[r2SCAN ΔSCF] amorphous In-Ga-Zn oxide (In:Ga:Zn = 1:1:2), O atom (neighbours Ga at 1.87 Å (which has 3 O), Zn at 1.90 Å (4 O), In at 2.06 Å (6 O); 2.95 Å from the defect) at an O vacancy with one H 2.1 Å away (charge -1; as H on metal; the missing O was bonded to 1 Ga and 3 Zn; the metals nearest to the vacant site are Ga at 1.5 Å, Zn at 1.7 Å, Zn at 1.8 Å, Zn at 2.0 Å and Zn at 3.3 Å) (remark: not checked against measurements; a learned potential made the glass; it may ionize in a larger cell; metals trap two of the electrons, and in HSE06 such forms are almost never as stable as charge +1; without the cell's charged background, about 0.2 eV higher per unit of positive charge): core-level O 1s binding-energy shift (relative to its element's mean in the defect-free film) = -0.75 eV
[LAK ΔSCF on r2SCAN geometries] amorphous oxide with a metal composition of In:Ga:Zn = 1:1:4, O atom (of a hydroxyl; neighbours Zn at 2.05 Å (which has 4 O), Zn at 2.12 Å (5 O), Zn at 2.13 Å (5 O); H at 0.965 Å; 0.97 Å from the defect) at interstitial H (charge -1; as a hydroxyl; nearest metals Zn at 2.5 Å, Zn at 2.5 Å, In at 2.7 Å, Zn at 2.7 Å and Zn at 2.8 Å) (remark: a learned potential made the glass; metals trap two of the electrons, and in HSE06 such forms are almost never as stable as charge +1; includes a lasting rearrangement of the glass; without the cell's charged background, about 0.2 eV higher per unit of positive charge): core-level O 1s binding-energy shift (relative to its element's mean in the defect-free film) = 1.23 eV
[PBEsol ΔSCF on r2SCAN geometries] monoclinic hafnium(IV) oxide [P2₁/c], Cuᵢ-Si_Hf complex, charge -1, atom: O with 1 Si at 1.69 Å and 2 Hf at 2.09 to 2.15 Å, 1.7 Å from the defect (remark: such values missed their lab check): core-level O 1s binding-energy shift (relative to the same site in the perfect crystal) = 0.51 eV, core-level O 1s binding-energy shift (relative to the mean over O's sites in the perfect crystal) = 0.28 eV
[PBEsol ΔSCF on r2SCAN geometries] monoclinic ZrO2 [P21/c], C on O's site next to Sr on Zr's site, charge -2, on the O site with 4 Zr at 2.15 to 2.27 Å, atom: O with 2 Zr at 1.96 to 2.07 Å and 1 Sr at 2.35 Å, 2.3 Å from the defect (remark: such values missed their lab check): core-level O 1s binding-energy shift (relative to the same site in the perfect crystal) = -0.88 eV, core-level O 1s binding-energy shift (relative to the mean over O's sites in the perfect crystal) = -1.10 eV
[PBEsol ΔSCF on HSE06 geometries] amorphous Al2O3 on amorphous In3GaZn2O8, O atom (bonded to 1 N at 1.39 Å and 2 Ga at 1.92 to 2.02 Å; bonded to the added N; 1.9 Å into the amorphous In3GaZn2O8 from the interface) at an O vacancy with added NH (charge +6; 0.6 Å into the amorphous In3GaZn2O8 from the interface) in a stack (remark: atoms' shifts narrowly missed their lab check; one small model of the interface; includes a wider rearrangement of the stack; an unsure alignment; atoms move off their sites; the passivant doesn't stay bonded at the defect): core-level O 1s binding-energy shift (relative to the same atom without the defect) = 3.70 eV, initial-state part of the O 1s shift (relative to the same atom without the defect) = 3.47 eV, final-state (screening) part of the O 1s shift (relative to the same atom without the defect) = 0.23 eV
[PBEsol ΔSCF on r2SCAN+rVV10 geometries] TiO₂(101) (anatase, clean surface), O atom (bonded to 2 H, and to Ti of the surface; donating 2 H bonds to O) of intact adsorbed H2O, coverage = 0.86/nm2 (remark: not checked against measurements): core-level O 1s binding-energy shift (relative to O bonded to 2 H in gaseous H2O) = -0.67 eV
[r2SCAN ΔSCF] cubic Y2O3 [Ia-3], Ge on Y's site next to a vacancy of Y, charge -2, on the Y site with 6 O at 2.28 Å and the Y site with 6 O at 2.25 to 2.33 Å, atom: O with 1 Ge at 1.80 Å and 2 Y at 2.28 to 2.36 Å, 1.8 Å from the defect (remark: such values missed their lab check): core-level O 1s binding-energy shift (relative to the perfect crystal) = 0.24 eV, initial-state part of the O 1s shift (relative to the perfect crystal) = 0.20 eV, final-state (screening) part of the O 1s shift (relative to the perfect crystal) = 0.04 eV
[r2SCAN ΔSCF on HSE06 geometries] SiO₂/4H-SiC stack with (0001) and (000-1) interfaces, O atom (bonded to 2 Si at 1.61 to 1.75 Å with an angle of 127°; 2.6 Å from the defect's centre; 0.8 Å into the amorphous SiO2 from the interface at the Si face (0001) of 4H-SiC) at a C vacancy (charge -2; 1.3 Å into the 4H-SiC from the interface at the Si face (0001) of 4H-SiC) in a stack (remark: atoms' shifts narrowly missed their lab check; one small model of the interface): core-level O 1s binding-energy shift (relative to the same atom without the defect) = -2.10 eV
[r2SCAN ΔSCF] alpha-aluminum(III) oxide [R-3c], V_O-La_Al complex, charge +2, atom: O with 4 Al at 1.85 to 2.16 Å and 1 La at 2.80 Å, 2.6 Å from the defect (remark: such values missed their lab check): core-level O 1s binding-energy shift (relative to the perfect crystal) = 0.64 eV, initial-state part of the O 1s shift (relative to the perfect crystal) = 0.92 eV, final-state (screening) part of the O 1s shift (relative to the perfect crystal) = -0.28 eV
[HSE06 ΔSCF] a-Al₂O₃/a-InGa₃Zn₂O₈ stack, O atom (bonded to 2 Al at 1.74 to 1.82 Å and 1 Ga at 1.83 Å; 4.8 Å from the defect's centre; 0.2 Å into the amorphous Al2O3 from the interface) at an O vacancy (charge 0; 0.2 Å into the amorphous InGa3Zn2O8 from the interface) in a stack (remark: atoms' shifts narrowly missed their lab check; one small model of the interface): core-level O 1s binding-energy shift (relative to the same atom without the defect) = 0.27 eV
[r2SCAN ΔSCF] HfSiO₄ (hafnium(IV) silicate) [I4₁/amd], Hᵢ-P_Si complex, charge 0, atom: O with 1 P at 1.63 Å and 2 Hf at 2.12 to 2.17 Å, 1.6 Å from the defect (remark: such values missed their lab check): core-level O 1s binding-energy shift (relative to the perfect crystal) = 0.13 eV, initial-state part of the O 1s shift (relative to the perfect crystal) = 0.36 eV, final-state (screening) part of the O 1s shift (relative to the perfect crystal) = -0.23 eV
[HSE06 ΔSCF on r2SCAN geometries] A-type lanthanum sesquioxide, Hᵢ-Ge_La complex, charge +2, atom: O with 1 H at 0.98 Å, 5 La at 2.55 to 2.86 Å and 1 O at 2.80 Å, 1.0 Å from the defect (remark: such values missed their lab check): core-level O 1s binding-energy shift (relative to the same site in the perfect crystal) = 2.67 eV, core-level O 1s binding-energy shift (relative to the mean over O's sites in the perfect crystal) = 2.40 eV
[HSE06 ΔSCF on r2SCAN geometries] amorphous In-Ga oxide (In:Ga = 1:1), O atom (neighbours In at 2.06 Å (which has 5 O), In at 2.10 Å (5 O), In at 2.17 Å (5 O); 2.94 Å from the defect) at interstitial H (charge -1; as H on metal; nearest metals In at 1.8 Å, In at 2.0 Å, Ga at 3.1 Å, Ga at 3.5 Å and Ga at 3.7 Å) (remark: not checked against measurements; a learned potential made the glass; usually not the lowest form at this charge; without the cell's charged background, about 0.2 eV higher per unit of positive charge): core-level O 1s binding-energy shift (relative to its element's mean in the defect-free film) = -0.22 eV
[HSE06 ΔSCF] a-Al₂O₃/a-SiO₂ stack, O atom (bonded to 3 Al at 1.76 to 1.82 Å; 2.6 Å from the defect's centre; 2.9 Å into the amorphous Al2O3 from the interface) at an O vacancy (charge 0; 5.2 Å into the amorphous Al2O3 from the interface) in a stack (remark: atoms' shifts narrowly missed their lab check; one small model of the interface): core-level O 1s binding-energy shift (relative to the same atom without the defect) = 0.06 eV
[HSE06 ΔSCF on r2SCAN+rVV10 geometries] non-crystalline Si₂N₂O with 1.7 NH₂, 3.4 OH and 3.4 NH terminations per nm², O atom (in C2HF3O2; bonded to H and C; accepting an H bond from O) of reacted CF3COOH (inserted into a surface Si-N bond), coverage = 0.85/nm2 (remark: not checked against measurements; one small patch, and a learned potential made the glass; the surface is metastable, as it has a lower form; other products may be lower): core-level O 1s binding-energy shift (relative to O bonded to H and C in gaseous CF3COOH) = -2.63 eV
[HSE06 ΔSCF on r2SCAN geometries] amorphous Ga-Zn oxide (Ga:Zn = 1:5), O atom (of a hydroxyl; neighbours Zn at 1.95 Å (which has 4 O), Zn at 2.00 Å (4 O); H at 0.983 Å; 0.98 Å from the defect) at interstitial H (charge +1; as a hydroxyl; nearest metals Zn at 2.4 Å, Zn at 2.6 Å, Zn at 3.1 Å, Ga at 3.1 Å and Zn at 3.1 Å) (remark: a learned potential made the glass; without the cell's charged background, about 0.2 eV higher per unit of positive charge): core-level O 1s binding-energy shift (relative to its element's mean in the defect-free film) = 1.37 eV
[HSE06 ΔSCF on r2SCAN geometries] amorphous In-Ga-Zn oxide (In:Ga:Zn = 4:1:1), O atom (neighbours Ga at 1.93 Å (which has 4 O), Ga at 2.08 Å (4 O), In at 2.13 Å (6 O), In at 2.21 Å (6 O); 2.58 Å from the defect) at interstitial H (charge -1; as H on metal; nearest metals Ga at 1.6 Å, In at 2.8 Å, In at 3.1 Å, In at 3.3 Å and Ga at 3.3 Å) (remark: not checked against measurements; a learned potential made the glass; usually not the lowest form at this charge; without the cell's charged background, about 0.2 eV higher per unit of positive charge): core-level O 1s binding-energy shift (relative to its element's mean in the defect-free film) = -0.11 eV
[r2SCAN ΔSCF on HSE06 geometries] Si(001)/SiO₂/Hf₀.₅Zr₀.₅O₂ stack, O atom (bonded to 3 Zr at 2.04 to 2.48 Å; 2.4 Å from the defect's centre; 3.7 Å into the amorphous Hf0.5Zr0.5O2 from the SiO2/Hf0.5Zr0.5O2 interface nearest the channel's lower face) at an O vacancy (charge 0; 2.8 Å into the amorphous Hf0.5Zr0.5O2 from the SiO2/Hf0.5Zr0.5O2 interface nearest the channel's lower face) in a stack (remark: atoms' shifts narrowly missed their lab check; one small model of the interface; a final state kept from drawing electrons into an empty level; includes this model's interface dipole): core-level O 1s binding-energy shift (relative to the mean line inside the amorphous SiO2 on the channel's upper face without the defect) = -1.75 eV
[LAK ΔSCF on r2SCAN geometries] amorphous oxide with a metal composition of In:Ga:Zn = 5:1:3, random atom, pristine structure (remark: not checked against measurements; a learned potential made the glass): core-level O 1s binding-energy shift (relative to its element's mean in the defect-free film, highest of 48 sites) = 0.80 eV, scatter (1σ) of the core-level O 1s binding-energy shift (over 48 sites) = 0.36 eV, core-level O 1s binding-energy shift (relative to its element's mean in the defect-free film, mean over the 6 sites where it's bonded to 2 In and 1 Ga) = 0.16 eV, core-level O 1s binding-energy shift (relative to its element's mean in the defect-free film, mean over the 5 sites where it's bonded to 2 In and 1 Zn) = -0.50 eV, core-level O 1s binding-energy shift (relative to its element's mean in the defect-free film, mean over the 10 sites where it's bonded to 2 In and 2 Zn) = 0.02 eV
[r2SCAN ΔSCF] HfZrO4 [Pc], Mg on Hf's site next to Ta on Hf's site, polar orthorhombic phase, Hf and Zr in alternate (001) planes, charge -1, atom: O with 1 Ta at 1.87 Å, 1 Zr at 2.22 Å and 1 Mg at 2.28 Å, 1.9 Å from the defect (remark: such values missed their lab check): core-level O 1s binding-energy shift (relative to the same site in the perfect crystal) = 0.11 eV, core-level O 1s binding-energy shift (relative to the mean over O's sites in the perfect crystal) = -0.11 eV, initial-state part of the O 1s shift (relative to the same site in the perfect crystal) = 0.26 eV, final-state (screening) part of the O 1s shift (relative to the same site in the perfect crystal) = -0.15 eV
[HSE06 ΔSCF on r2SCAN geometries] amorphous oxide with a metal composition of In:Ga:Zn = 3:2:1, O atom (neighbours Ga at 1.91 Å (which has 5 O), In at 2.12 Å (6 O), In at 2.22 Å (6 O), In at 2.45 Å (6 O)), melt-quench model no. 7, without defects (remark: not checked against measurements; a learned potential made the glass): core-level O 1s binding-energy shift (relative to its element's mean in the defect-free film) = -0.17 eV
[HSE06 ΔSCF] (001)Si/Si₄O₅N₂ structure, O atom (bonded to 2 Si at 1.62 to 1.67 Å with an angle of 129°; 1.9 Å from the defect's centre; 5.2 Å into the amorphous Si4O5N2 from the other interface) at a Si dangling bond (backed by two N and one O) with added F (charge 0; 4.1 Å into the amorphous Si4O5N2 from the interface) in a stack (remark: atoms' shifts narrowly missed their lab check; one small model of the interface): core-level O 1s binding-energy shift (relative to the same atom without the defect) = 0.32 eV
[r2SCAN ΔSCF on HSE06 geometries] a-HfO₂/a-InGa₃Zn₂O₈ stack, O atom (bonded to 1 H at 1.00 Å, 1 Ga at 1.88 Å and 1 In at 2.12 Å; bonded to the added H; 2.5 Å into the amorphous InGa3Zn2O8 from the interface) at a Ga vacancy with added 2 H (charge -1; 2.9 Å into the amorphous InGa3Zn2O8 from the interface) in a stack (remark: atoms' shifts narrowly missed their lab check; one small model of the interface; includes a wider rearrangement of the stack): core-level O 1s binding-energy shift (relative to the same atom without the defect) = 1.30 eV
[RPBE ΔSCF on r2SCAN+rVV10 geometries] Ir(111)-(2×2)-O (θ = 1/4, fcc sites), O atom (bonded to W) of intact adsorbed WOCl4, coverage = 0.98/nm2 (remark: not checked against measurements; partly dissociated, with a bond stretched by over 18%; at best metastable, as a reacted form is lower; a bond of the surface opens): core-level O 1s binding-energy shift (relative to O bonded to W in gaseous WOCl4, after adding the adsorbate-free surface's work function) = -3.34 eV